[LDA] monoclinic (P21/c) Hf0.5Zr0.5O2 with Ga on 18.8% of the cation sites and compensating vacancies on 4.69% of the O sites, stress-free, one quasi-random Hf13Zr13Ga6O61 cell (remark: the cell is held, and may deform if free): mean static permittivity (at fixed strain) = 18.6, lowest principal static permittivity (at fixed strain) = 17.8, middle principal static permittivity (at fixed strain) = 18.5, highest principal static permittivity (at fixed strain) = 19.4
[r2SCAN] Sc-doped tetragonal (P42/nmc) Hf0.5Zr0.5O2 with Sc on 6.25% of cation sites and compensating vacancies on 1.56% of O sites, in-plane lattice fixed to the polar phase's (001) plane at -1% biaxial strain, most stable orientation of this phase, one Hf15Zr15Sc2O63 special quasirandom structure (remark: the same calculation in r2SCAN+rVV10 missed its lab check): mean static permittivity (at fixed strain) = 56.0, static permittivity normal to the film (at fixed strain, with its fourfold axis in the film's plane) = 75.8, lowest principal static permittivity (at fixed strain) = 18.8, middle principal static permittivity (at fixed strain) = 72.0, highest principal static permittivity (at fixed strain) = 77.2
[PBEsol] monoclinic (P21/c) HfO2 with Zr on 25% of the cation sites, stress-free, one quasi-random Hf24Zr8O64 cell: mean static permittivity (at fixed strain) = 18.8, lowest principal static permittivity (at fixed strain) = 15.4, middle principal static permittivity (at fixed strain) = 19.4, highest principal static permittivity (at fixed strain) = 21.6
[r2SCAN] polar orthorhombic (Pca21) ZrO2 with Gd on 6.25% of the cation sites and compensating vacancies on 1.56% of the O sites, (001) film, -1% biaxial strain, one Zr30Gd2O63 SQS (remark: not checked against measurements): mean static permittivity (at fixed strain) = 26.7, static permittivity normal to the film (at fixed strain) = 32.4, mean optical permittivity = 4.96, static permittivity along the long axis a (at fixed strain) = 21.1, static permittivity along b (at fixed strain) = 26.7, static permittivity along the polar axis c (at fixed strain) = 32.4
[LDA] tetragonal (P42/nmc) HfO2 with Ce on 6.25% of the cation sites, clamped to the polar phase's (111) plane at +1% biaxial strain, in its own lowest orientation, one quasi-random Hf30Ce2O64 cell (remark: the same calculation in r2SCAN+rVV10 missed its lab check; the tetragonal cell is distorted, and is tetragonal only on average): mean static permittivity (at fixed strain) = 47.7, static permittivity normal to the film (at fixed strain, with its fourfold axis at about 55° to the film's normal) = 53.0, lowest principal static permittivity (at fixed strain) = 19.8, middle principal static permittivity (at fixed strain) = 47.1, highest principal static permittivity (at fixed strain) = 76.3
[PBEsol] perovskite-phase CaZrO3, (111) epilayer, in-plane strain 0%, space group P21/c, pseudocubic a ≤ b ≤ c, monodomain, strain clamped, T = 0 K (remark: not checked against measurements): mean static permittivity = 44.7, static permittivity normal to the film = 44.4, static permittivity along a = 64.4, static permittivity along b = 34.8, static permittivity along c = 34.8
[PBEsol] silicon-doped tetragonal-phase Hf0.5Zr0.5O2 (P42/nmc), doping level 3.12% of cation sites, zero external stress, random alloy modelled by one Zr16Hf15SiO64 SQS (remark: the same calculation in r2SCAN+rVV10 missed its lab check; functionals disagree widely): mean static permittivity (at fixed strain) = 52.1, lowest principal static permittivity (at fixed strain) = 21.0, middle principal static permittivity (at fixed strain) = 66.5, highest principal static permittivity (at fixed strain) = 68.9
[HSE06] polar orthorhombic (Pca21) ZrO2 with B on 6.25% of the cation sites and compensating vacancies on 1.56% of the O sites, zero external stress, random alloy modelled by one Zr30B2O63 SQS: mean static permittivity (at fixed strain) = 23.3, static permittivity along the long axis a (at fixed strain) = 20.2, static permittivity along b (at fixed strain) = 23.9, static permittivity along the polar axis c (at fixed strain) = 25.8